Within HSE06 ΔSCF on r2SCAN+rVV10 geometries, a surface Hf atom (bonded to 5 O and F, and to C of the adsorbate; 3.3 Å below the adsorbate-free surface's top heavy atom) beside intact adsorbed InMe3 on amorphous HfO2 with 6.7 F atoms/nm² (coverage = 0.84/nm2) (remark: its lab check passed, but had no case like this; one small patch, and a learned potential made the glass; the surface is metastable, as it has a lower form; less sure for a transition metal in a compound) is found to have a core-level Hf 4f7/2 binding-energy shift (relative to the substrate's own line) of 0.78 eV.